Computed values

formula & case & theory & remark & shortest Hf–H distance between the molecule and an inhibitor (Hf in the molecule, H in the inhibitor) [Å] & vertical distance of the precursor's Hf above the undisturbed layer's highest heavy atom [Å] & net molecular charge in the adsorbed state (Bader partitioning) [e] \\
\hline
bare (0001) face of ruthenium & HfCl4 adsorbed on a full inhibitor layer of butanethiol (bound by BuSH → C4H9S* + ½ H2; 5.7 per nm²), cell footprint 1.57 nm² & r2SCAN+rVV10 & - & 2.71 & 2.8 & -0.03 \\
amorphous HfO2 with 6.7 OH per nm² & tetrakis(tert-butoxo)hafnium adsorbed on a full inhibitor layer of ethanol (bound by EtOH + OH* → C2H5O* + H2O; 5.9 per nm²), 1.19 nm² cell & r2SCAN+rVV10 & crowded by its periodic images; one patch of a glass that a learned potential made & 3.24 & 1.9 & 0.01 \\
bare (110) face of tungsten & HfCl4 adsorbed on a full inhibitor layer of methanethiol (bound by MeSH → CH3S* + ½ H2; 8.1 per nm²), less one molecule per cell,, cell footprint 1.48 nm² & r2SCAN+rVV10 & the reference layer relaxed to a lower form & 2.87 & 3.4 & -0.07 \\
bare (111) face of copper & HfCl4 adsorbed on a full inhibitor layer of benzenethiol (bound by PhSH → C6H5S* + ½ H2; 5.4 per nm²), cell footprint 1.48 nm² & r2SCAN+rVV10 & - & 3.36 & 3.6 & 0.00 \\